When PdPtNi<sub>2</sub>Si<sub>4</sub> (space group No. 6) is calculated with WC (remark: doubtful: it includes the strain energy of another functional's geometry), the enthalpy of mixing ΔH<sub>mix</sub> from the P21/m end members PtNiSi<sub>2</sub> and PdNiSi<sub>2</sub> is 0.515 meV atom⁻¹.